{"formula": "clean Ru(0001) surface", "case": "reaction MoO2Cl2 → MoO2Cl* + Cl* at a full inhibitor layer of (dimethylamino)trimethylsilane (bound by SiMe3(NMe2) → SiC5H14N* + ½ H2; 1.9 per nm²), 1.57 nm² cell, gas at 10 Pa", "xc": "transition-state theory on rev-vdW-DF2//r2SCAN+rVV10", "remark": "not checked against measurements; a lower path may exist; from a constrained structure, not a true saddle; the inhibitors move aside, over an unknown barrier; the rate leaves out the wait in a deeper state, so may be far too fast; the top may be a constrained point on the way into the layer; with estimated vibrations", "log10 of the net rate per site in s⁻¹ at 250 °C, ignoring competing reactions": 1.9, "log10 of the net rate per site in s⁻¹ at 400 °C, ignoring competing reactions": 1.4, "log10 of the net rate per site in s⁻¹ at 550 °C, ignoring competing reactions": 0.9}
{"formula": "*CH3CH2CHC → *CH3CHCHC + *H on NbSi2(10-12) (Si-terminated)", "xc": "harmonic transition-state theory on optB88-vdW//rev-vdW-DF2", "remark": "the same calculation in rev-vdW-DF2 missed its lab check on barriers", "log10(kf/s⁻¹) at 200 °C": 2.9, "log10(kf/s⁻¹) at 300 °C": 4.7, "log10(kf/s⁻¹) at 400 °C": 5.9, "log₁₀(k_−1/s⁻¹), reverse step, per site with θ = 1 for each reacting adsorbate, T = 300 °C": 2.8}
{"formula": "adsorbate-free Si(001)-(2×1)", "case": "reaction SiH4(g) → SiH3* + H* (dissociative adsorption; SiH3 goes to the Sn atom and H to the Si atom) at the two atoms of one dimer (bare Si and bare Sn), 2.36 nm² cell", "xc": "rev-vdW-DF2//r2SCAN+rVV10", "remark": "not checked against measurements", "E_ads before reaction (negative = bound) [eV]": -0.40, "energy change on going from the separated reactants to the product [eV]": -1.35}
{"formula": "Yb-doped polar orthorhombic HfO2 (Pca2₁) with Yb on 6.25% of cation sites and charge-compensating vacancies on 1.56% of O sites", "case": "stress-free, one quasi-random Hf30Yb2O63 cell", "xc": "r2SCAN+rVV10", "cell volume per cation [Å^3]": 33.40, "mean polar displacement of the anions from their fluorite sites [Å]": 0.273}
{"formula": "NbAl3 (niobium trialuminide)", "sg": "#139", "case": "(101) surface, outer planes as cut: Al/Nb/Al/Al at depths of 0.0/0.9/1.8/2.6 Å, axes: 3.8 × 3.8 × 8.6 Å", "xc": "r2SCAN+rVV10//rev-vdW-DF2", "remark": "not checked against measurements", "work function [eV]": 4.47}
{"formula": "monoclinic zirconia", "sg": "#14", "case": "Fe(Zr) defect, charge 0, spin 2, about C1 symmetry, nucleus: Fe with 6 O at 1.82 to 2.31 Å, part of the defect and with the most spin", "xc": "hybrid DFT (HSE06)", "remark": "transition-metal guests' couplings missed their lab check; the ground state is unsure; the orbital term is left out, and may be large", "principal component of the ⁵⁷Fe hyperfine tensor (smallest in absolute value) [MHz]": -9.55, "principal value of A(⁵⁷Fe) with the middle absolute value [MHz]": -17.7, "⁵⁷Fe hyperfine A-tensor principal value (largest in magnitude) [MHz]": -18.9, "core polarisation contribution to the ⁵⁷Fe Fermi contact coupling [MHz]": -32.2}
{"formula": "hydroxylated α-Al2O3(0001), with 15.3 bridging OH per nm²", "case": "Br atom (bonded to Ti; accepting an H bond from O; one of 4 alike) of intact adsorbed TiBr4, coverage 0.73 per nm²", "xc": "r2SCAN+rVV10", "r(Br-Ti) [Å]": 2.49, "H···A contact length of the accepted hydrogen bond (D = O) [Å]": 2.29, "vertical position with respect to the top non-H surface atom prior to adsorption [Å]": 2.8}
{"formula": "hydroxylated anatase TiO2(001), with 4.7 terminal OH per nm²", "case": "N atom (in C8H25HfN4; bonded to H, 2 C and Hf) of reacted Hf(NMe2)4 (turned into C8H25HfN4 (with H from the slab, on O and Ti)), coverage 0.78 per nm²", "xc": "HSE06 ΔSCF on r2SCAN+rVV10 geometries", "remark": "its lab check passed, but had no case like this; the real surface's full reconstruction is left out; other products may be lower", "N 1s core-electron binding energy (CEBE) from the adsorbate-free substrate's vacuum level on a scale anchored to one measured line [eV]": 405.18}
{"formula": "elementary step CH2NCH* → CHNCH* + H* at the Al/Co-terminated (110) surface of CoAl", "xc": "harmonic transition-state theory on rev-vdW-DF2", "remark": "this method missed its lab check on barriers", "log10(kf/s⁻¹) at 200 °C": 6.0, "log10(kf/s⁻¹) at 300 °C": 7.5, "log10(kf/s⁻¹) at 400 °C": 8.5, "log₁₀(k_−1/s⁻¹), reverse step, per site with θ = 1 for each reacting adsorbate, T = 300 °C": 6.9}
{"formula": "monoclinic gallium oxide", "case": "Li(Ga) defect, on the Ga site with 4 O neighbours at a mean 1.84 Å, net spin 2 μB at charge 0 and 1 μB at charge -1", "xc": "HISS", "remark": "the host also self-traps holes; from an extrapolated curve; such barriers missed their lab check, and real ones can be far lower", "classical barrier for hole capture at charge state -1 (configuration-coordinate diagram) [eV]": 0.08}
{"formula": "gaseous Mo(EtCp)H2", "case": "name: (ethylcyclopentadienyl)dihydridomolybdenum", "xc": "r2SCAN-D4//ωB97X-D3(BJ)", "remark": "not checked against measurements; a ground state's spin is unsure", "adiabatic electron affinity [eV]": 1.07, "vertical photodetachment energy of the anion [eV]": 1.24}
{"formula": "initially bare Si0.5Ge0.5(100), with buckled dimers (p(2×2)), after adsorbing 6.5 HF per nm²", "case": "1.23 nm² cell", "xc": "r2SCAN+rVV10", "remark": "a rebuilt layer, which a real surface needn't reach; one random arrangement of the alloy", "average Bader charge before modification on lifted surface Si bonded to 3 added F [e]": -0.15, "mean q_Bader(Si) after modification, lifted surface Si bonded to 3 added F atoms [e]": 2.13, "pre-modification mean bond distance of intact back bonds to Si for lifted surface Si coordinated by 3 added F [Å]": 2.322, "mean Si–Si back-bond length after modification (intact bonds, lifted surface Si bound to 3 added F) [Å]": 2.315}